Calculated properties

crystal & symmetry & case & experiment & functional & result \\
\hline
Ba3Ti3O12B2 & P31m & - & - & r²SCAN & electronic permittivity 4.33; lowest optical vibration at Γ 73 cm⁻¹; highest vibration at Γ, with the longitudinal shift 1375 cm⁻¹ \\
CrBr2 & C2/m & double counting: following, kelvin: 600 & - & PBEsol+DMFT at 600 K & magnetic ions' share of the states at the poorer edge of the gap by DMFT, taken as 0 if there is no gap or a wide band sets it 67 % \\
Bi2PbMg4Rb & P4/mmm & - & - & r²SCAN+rVV10 & volume 30.7 Å³ per atom \\
AsP & C2/m & - & - & r²SCAN+rVV10 & energy of formation 0.03 eV per atom \\
GaMg2Te2I3 & P3m1 & - & - & r²SCAN & electronic permittivity by r2SCAN 5.34 \\
VNiSb & F-43m & - & - & r²SCAN & share of sunlight that a flat surface absorbs 55 %; plasmonic quality −ε1/ε2 at 555 nm 0.00; reflectance at 555 nm 42 %; transmittance of daylight through a film 10 nm thick 26 %; contrast of the reflectance between polarisations at 555 nm 0 points \\
RaLiCl3 & R-3c & - & - & GGA-PBEsol & electronic permittivity 3.46; lowest optical vibration at Γ 11 cm⁻¹; highest vibration at Γ, with the longitudinal shift 342 cm⁻¹; mean frequency of the polar vibrations 71 cm⁻¹ \\
Ac3La3B2N7 & Cm & - & - & r²SCAN+rVV10 & density 8.05 g/cm³; energy above competing phases 6 meV/atom \\
Cr2IrB2 & P4/mbm & - & - & GGA-PBEsol & energy of formation -0.36 eV per atom \\
InTe & Cmc2_1 & - & InTe (tetragonal, I4/mcm): hole mass 0.26 m_e & r²SCAN, averaged at 300 K & mean hole mass 0.57 mₑ \\
CrMoLaB6 & Imm2 & - & - & r²SCAN & energy of formation -0.50 eV per atom \\
LiBO2 & I-42d & - & - & r²SCAN & density-of-states mass of the electrons 0.537 mₑ; electron mass in the lightest direction 0.465 mₑ; electron mass in the heaviest direction 0.58 mₑ; electrons' distance to the next band at their edge 1.03 eV; density-of-states mass of the holes 4.676 mₑ; hole mass in the lightest direction 1.616 mₑ \\
YBaLiO3 & Cmcm & temperature: 300 & - & Boltzmann equation in PET-OMAD, on a structure that the potential relaxed and DFT didn't & free path beyond which half of the heat is carried at 300 K by the Boltzmann equation in a learned potential 7.3 nm \\
AcLaI2 & P-3m1 & - & - & r²SCAN & net moment 0.00 μB per atom \\
BiSrO2Cl & Cmcm & - & - & r²SCAN & electronic permittivity 3.88; lowest optical vibration at Γ 81 cm⁻¹; highest vibration at Γ, with the longitudinal shift 597 cm⁻¹; mean frequency of the polar vibrations 112 cm⁻¹ \\
AlAsO3 & Pnma & - & - & G₀W₀@r²SCAN & calculated excess of the least direct gap over the band gap by G0W0, before the exciton 0.09 eV \\
Sr2NiGa & Cmcm & - & - & r²SCAN & density 3.80 g/cm³; cohesive energy 3.00 eV/atom \\
Au3TlSe2 & P-3m1 & - & - & HSE & calculated least direct gap 1.66 eV \\
Al2Li4Si & R-3m & - & - & r²SCAN & energy of formation -0.20 eV per atom \\
Ti2LaLiO6 & R3 & - & - & GGA-PBEsol & density 5.00 g/cm³ \\
Mo3Zr3GeP2 & P-62m & - & - & r²SCAN & energy of formation -0.86 eV per atom \\
Al2Mg2SrN4 & P4/m & - & - & r²SCAN & volume 12.3 Å³ per atom \\
Ti2AlN & P63/mmc & - & - & r²SCAN & energy of formation -1.29 eV per atom \\
Sn2In2Pd & P4bm & wavelength: 532, thickness: 10 & - & GGA-PBE & least plasma energy over polarisations 5.63 eV; reflectance at 532 nm 77 %; plasmonic quality −ε1/ε2 at 532 nm 1.26; lightness L* 91; redness a* 0.00; yellowness b* 2 \\